{"compound": "monoclinic AlB5P6", "space_group": "Cm", "system": "+1.6% [100] uniaxial strain", "method": "PBE+D3(BJ)", "calculated band gap [eV]": 1.05}
{"compound": "hexagonal MoS8Sn3", "space_group": "P-6m2", "method": "DFT (LDA)", "calculated band gap [eV]": 0.00}
{"compound": "tetragonal Ga2Pt2Y", "space_group": "I4/mmm", "method": "DFT (PBE)", "calculated band gap [eV]": 0.00}
{"compound": "monoclinic GeNi3PdSi3", "space_group": "Pm", "system": "under biaxial strain of +2% in the (100) plane, other dimensions fixed", "method": "WC", "calculated band gap [eV]": 0.00}
{"compound": "tetragonal CGeSi2", "space_group": "P-4m2", "method": "DFT (LDA)", "calculated band gap [eV]": 0.00}
{"compound": "monoclinic CO8Si3", "space_group": "C2", "system": "biaxially strained by -0.75% in the (001) plane", "method": "PBE+D3", "calculated band gap [eV]": 6.08}
{"compound": "wurtzite zinc(II) sulfide", "space_group": "P6_3mc", "system": "uniaxial [0001] strain of +2.25%, laterally clamped", "method": "HSE06@PBE", "calculated band gap [eV]": 3.27, "experiment": "unstrained ZnS (2H, P63mc): band gap 3.91 eV (2 K, gap at Gamma)"}
{"compound": "VPtSe4", "space_group": "P-3m1", "method": "PBE+D3(BJ)", "calculated band gap [eV]": 0.00}
{"compound": "HfSi3O8", "space_group": "P2/m", "system": "on the lattice of GeSi3O8", "method": "PBE0@PBE", "calculated band gap [eV]": 4.35}
{"compound": "InBi", "space_group": "C2/m", "system": "on the lattice of InSb", "method": "DFT (PBEsol)", "calculated band gap [eV]": 0.00}
{"compound": "P-aurous bromide", "system": "-1.5% [100] uniaxial strain", "method": "PBE0@PBE", "calculated band gap [eV]": 3.13}
{"compound": "monoclinic GaIMgTe2", "space_group": "P2/m", "method": "DFT (PBE)", "calculated band gap [eV]": 0.00}